Simulation summary

formula & symmetry & system & method & remark & isotropic ²⁹Si hyperfine coupling a [MHz] & axial ²⁹Si hyperfine coupling b (A∥ = a + 2b) [MHz] \\
\hline
silicon & - & point defect Ir_Si, charge 0, spin 1/2, about C3v symmetry, nucleus: Si with 1 Ir at 2.34 Å and 3 Si at 2.35 Å, 2.34 Å from the atom with the most spin & PBEsol on HSE06 geometries & the isotropic part lacks core polarization & -24.3 & -16.9 \\
zinc-blende SiGe & F-43m & B on Ge's site next to a vacancy of Si, an ordered alloy, charge -1, spin 1, about C3v symmetry, nucleus: Si with 4 Ge at 2.40 to 2.41 Å, 6.2 Å from the atom with the most spin, mean of 6 alike & r2SCAN on HSE06 geometries & the ground state is unsure; the isotropic part lacks core polarization & -6.62 & -1.20 \\
beta-silicon nitride & - & point defect Fe_i, charge 0, spin 1, about S6 symmetry, nucleus: Si with 4 N at 1.73 to 1.74 Å, 5.76 Å from the atom with the most spin, mean of 6 alike & HSE & the isotropic part lacks core polarization & 0.41 & -0.09 \\
4H-SiC & P63mc & interstitial O, 4H polytype, charge -1, spin 1/2, about Cs symmetry, nucleus: Si with 1 O at 1.63 Å and 3 C at 1.86 to 1.88 Å, with the most spin & DD-PBE0 on HSE06 geometries & this charge is never the stable one; probably depends on the cell's size; the isotropic part lacks core polarization & -108 & -17.8 \\
alpha-quartz silica & - & Sn_Si-F_O complex, charge 0, spin 1/2, about C1 symmetry, nucleus: Si with 4 O at 1.59 to 1.62 Å, 3.31 Å from the atom with the most spin & HSE & the isotropic part lacks core polarization & -6.55 & -1.37 \\
gallium nitride & - & V_Ga-Si_Ga complex, charge 0, spin 1, about C1 symmetry, nucleus: Si with 4 N at 1.70 to 1.80 Å, part of the defect, 5.15 Å from the atom with the most spin & r2SCAN on HSE06 geometries & the ground state is unsure; the isotropic part lacks core polarization & 0.34 & -0.13 \\
monoclinic hafnium oxide & No. 14 & V_Hf-Si_Hf complex, charge -3, spin 1/2, about C1 symmetry, nucleus: Si with 4 O at 1.58 to 1.72 Å and 1 Hf at 2.84 Å, part of the defect, 3.41 Å from the atom with the most spin & PBEsol on HSE06 geometries & the isotropic part lacks core polarization & 0.86 & -0.31 \\
disilicon dinitride oxide & No. 36 & point defect V_O, charge -1, spin 1/2, about C1 symmetry, nucleus: Si with 3 N at 1.79 to 1.83 Å and 1 Si at 2.38 Å, 2.38 Å from the atom with the most spin & r2SCAN on HSE06 geometries & the isotropic part lacks core polarization & -9.51 & -18.5 \\